{"compound": "Gd2OS2(010) surface", "space_group": "P21/c, monoclinic", "system": "10.4 Å thin film", "method": "HISS", "electron affinity χ [eV]": 3.16}
{"compound": "Hf2TiTe9", "space_group": "P-1", "method": "rVV10", "theoretical E_gap [eV]": 0.00}
{"compound": "Al3Fe2Si", "space_group": "Fd-3m, cubic", "system": "Fe-site Sn (Sn_Fe), 1 of 8 replaced", "method": "HSEsol", "near-Fermi-level density of states (DOS, window half-width ≈ 0.4 eV) [states/eV per atom]": 0.271}
{"compound": "Au2Ca4Ge(10-11) surface", "space_group": "R-3m, rhombohedral", "system": "8.6 Å thin film", "method": "MGGAC", "near-Fermi-level density of states (DOS, window half-width ≈ 0.2 eV) [states/eV per atom]": 0.365}
{"compound": "Al3Y2Si2(001) surface", "space_group": "C2/m, monoclinic", "system": "12.9 Å thin film", "method": "DFT (LDA)", "E_vac − EF [eV]": 3.63}
{"compound": "InAu2Sr(10-10) surface", "space_group": "P63/mmc, hexagonal", "system": "4.1 Å thin film", "method": "WC", "E_vac − EF [eV]": 2.92}
{"compound": "CdZn3Pt4La3", "space_group": "Cm, monoclinic", "method": "DFT-PBEsol", "theoretical E_gap [eV]": 0.00}
{"compound": "Ni3MnFe", "space_group": "Imm2, orthorhombic", "method": "DFT-PBEsol", "magnetic moment [μB/atom]": 1.36}
{"compound": "Co4LaCaGe4", "space_group": "P4/mmm, tetragonal", "system": "La-site Y (Y_La), 1 of 4 replaced", "method": "DFT-r2SCAN", "a-axis lattice constant [Å]": 3.973, "unit cell dimension c [Å]": 10.32, "average distance from the dopant site to its 16 nearest neighbors [Å]": 3.195, "relative change in volume per atom [%]": -1.223}
{"compound": "Pt7Cu2", "space_group": "P-31m", "method": "DFT-PBEsol", "V/N [Å3/atom]": 14.3}
{"compound": "GaAlAs2", "space_group": "P-3m1", "system": "Zn substituting for Ga, 1 in 9", "method": "r2SCAN+SOC", "remark": "doubtful", "near-Fermi-level density of states (DOS, window half-width ≈ 0.4 eV) [states/eV per atom]": 0.339}
{"compound": "Ag6YMg5(001) surface", "space_group": "P2/m, monoclinic", "system": "21.3 Å thin film", "method": "DFT-r2SCAN", "E_vac − EF [eV]": 4.08}